a lone Pd adatom on the bare (010) face of NiSi (space group No. 62 in the Pnma setting, b shortest) was studied in r2SCAN+rVV10 (remark: the thin slab distorts; the surface is metastable, as it has a lower form), where its d(ad–Si), shortest, most stable site equals 2.34 angstrom, its adatom z coordinate at its ground-state site, with the clean surface's topmost atom at z = 0 equals 0.68 angstrom, its Bader charge at the most stable site equals -0.57 e and its magnitude of the adatom's Hirshfeld magnetic moment (spin only) at the lowest-energy site equals 0.00 μ_B.